First-principles data

N + Mn system (two neutral atoms in free space), lowest-energy state found, zero impact parameter, as a function of c.m. collision energy / scalar-relativistic CCSD(T) (remark: not checked against measurements) / distance of closest approach (at 1 eV): 1.287 Å / distance of closest approach (at 3 eV): 1.213 Å / distance of closest approach (at 10 eV): 1.076 Å / distance of closest approach (at 30 eV): 0.907 Å / distance of closest approach (at 100 eV): 0.710 Å / distance of closest approach (at 300 eV): 0.539 Å